Simulation summary

HSE06 on r2SCAN geometries predicts that an In atom (with a share of the trapped electrons; neighbours O at 2.17, 2.20 and 2.20 Å; nearest metal Zn at 2.54 Å; 2.87 Å from the defect) at an O vacancy (charge 0; the missing O was bonded to 2 In, 1 Ga and 1 Zn; nearest metals Ga at 2.0 Å, Zn at 2.5 Å, In at 2.6 Å, In at 2.9 Å and Zn at 3.3 Å) in low-density a-InGaZnO₄ (ρ = 4.75 g/cm³) (remark: such values missed their lab check, which had only other elements; a learned potential made the glass) has a ¹¹⁵In quadrupolar coupling constant C_Q of -317 MHz and an EFG asymmetry parameter η of 0.74.